When NiB (P63/mmc) (on the lattice of RhB) is calculated with GGA-PBEsol, the average distance from each atom to its closest neighbor is 2.115 Å and the mean Ni-site bond distance (CN = 6) is 2.191 Å. We ran GGA-PBEsol on ZnNiMg (Imma) (-2.25% uniaxial strain along [100], other dimensions held) and found that its average distance from each atom to its closest neighbor is 2.542 Å, its minimum first-shell distance around Zn is 2.401 Å and its longest Zn–neighbour distance in the first coordination sphere is 2.431 Å. When V2Li2O3Te3 (R3) (on the lattice of Li2Nb2O3Te3) is calculated with GGA-PBEsol, the average distance from each atom to its closest neighbor is 2.238 Å and the mean V-site bond distance (CN = 3) is 1.870 Å. When dolomite MgCaC2O6 (-3.6% biaxial strain in the (0001) plane, other dimensions held) is calculated with GGA-PBEsol, the average distance from each atom to its closest neighbor is 1.459 Å, the minimum first-shell distance around Ca is 2.291 Å and the longest Ca–neighbour distance in the first coordination sphere is 2.291 Å. When matlockite-type samarium oxide chloride (+1.6% biaxial strain in the (110) plane, other dimensions held) is calculated with GGA-PBEsol, the average distance from each atom to its closest neighbor is 2.555 Å, the minimum first-shell distance around Sm is 2.294 Å and the longest Sm–neighbour distance in the first coordination sphere is 2.294 Å. We ran r2SCAN meta-GGA on tetragonal K2SnCl6 (P4/mnc) (+3% uniaxial strain along [001], other dimensions held) and found that its average distance from each atom to its closest neighbor is 2.641 Å, its minimum first-shell distance around Sn is 2.442 Å and its longest Sn–neighbour distance in the first coordination sphere is 2.469 Å. We ran GGA-PBEsol on InAlGa2As3Sb (Pmm2) (-4.5% biaxial strain in the (010) plane, other dimensions held) and found that its average distance from each atom to its closest neighbor is 2.440 Å, its minimum first-shell distance around Al is 2.395 Å and its longest Al–neighbour distance in the first coordination sphere is 2.403 Å. When a two-dimensional crystal of TiSe2 (titanium(IV) selenide) is calculated with GGA-PBEsol, the average distance from each atom to its closest neighbor is 2.534 Å, the distance between the outermost atomic planes is 3.116 Å, the a-axis length is 3.461 Å and the mean Ti-site bond distance (CN = 6) is 2.534 Å. When ZnCd2Br6 (P-3m1) (on the lattice of Cd2ZnCl6) is calculated with PBE+D3(BJ), the average distance from each atom to its closest neighbor is 2.679 Å and the mean Br-site bond distance (CN = 3) is 2.679 Å. We ran GGA-PBE on MoWN2 (Imm2) (+2.4% uniaxial strain along [010], other dimensions held) and found that its average distance from each atom to its closest neighbor is 2.198 Å, its minimum first-shell distance around N is 2.179 Å and its longest N–neighbour distance in the first coordination sphere is 2.276 Å. When paraelectric LiNbO3 (R-3c) (+1.5% biaxial strain in the (0001) plane, other dimensions held) is calculated with GGA-PBE, the average distance from each atom to its closest neighbor is 2.014 Å, the minimum first-shell distance around Li is 2.050 Å and the longest Li–neighbour distance in the first coordination sphere is 2.050 Å. We ran GGA-PBE on GeF2 (germanium(II) fluoride) (Pnma) and found that its average distance from each atom to its closest neighbor is 1.951 Å and its lattice parameter b is 3.504 Å. When Cd2SeTe (R3m) (+2% biaxial strain in the (0001) plane, other dimensions held) is calculated with GGA-PBE, the average distance from each atom to its closest neighbor is 2.761 Å, the minimum first-shell distance around Cd is 2.701 Å and the longest Cd–neighbour distance in the first coordination sphere is 2.887 Å. When tetragonal zirconium oxide (+2% uniaxial strain along [001], other dimensions held) is calculated with GGA-PBEsol, the average distance from each atom to its closest neighbor is 2.068 Å, the minimum first-shell distance around Zr is 2.068 Å and the longest Zr–neighbour distance in the first coordination sphere is 2.068 Å. When CoFeMn2 (Pmmm) (+1.5% biaxial strain in the (001) plane, other dimensions held) is calculated with DFT-LDA, the average distance from each atom to its closest neighbor is 2.404 Å, the minimum first-shell distance around Fe is 2.404 Å and the longest Fe–neighbour distance in the first coordination sphere is 2.797 Å. We ran GGA-PBEsol on Ge7C (P3m1) (+4.5% shear strain between [0001] and [1-100]) and found that its average distance from each atom to its closest neighbor is 2.277 Å, its minimum first-shell distance around C is 1.991 Å and its longest C–neighbour distance in the first coordination sphere is 2.015 Å.